DFT results

When a (110) slab of BSb (boron antimonide) (F4̄3m) (film thickness 5.5 Å) is calculated with r²SCAN, the workfunction is 5.25 eV. When the WMo₂(101̄0) surface (P3̄m1) (film thickness 7.6 Å) is calculated with GGA-PBE, the workfunction is 4.13 eV. We ran GGA-PBE on a (110) thin film of TiSi (titanium monosilicide) (approximately 7 Å thick, with Ge on the outermost Si sites) and found that its workfunction is 4.55 eV. We ran GGA-PBE on the Rh₂GeSi(100) surface (Pmn2₁) (film thickness 6.4 Å) and found that its workfunction is 4.60 eV. We ran LDA on the PtPdGeSi(010) surface (P2₁/m) (film thickness 5.4 Å) and found that its workfunction is 4.97 eV. We ran GGA-PBEsol on the CSi₃(112̄0) surface (R3m) (film thickness 8.2 Å) and found that its workfunction is 4.69 eV. When neutral antisite sulfur on the tantalum sublattice (S_Ta) in a sheet of TaS₂ (tantalum disulfide) (36-atom supercell) is calculated with GGA-PBEsol, the workfunction is 5.90 eV. We ran GGA-PBE on the L12 LaPb₃(111) surface (Pm3̄m) (film thickness 11.5 Å) and found that its workfunction is 3.50 eV.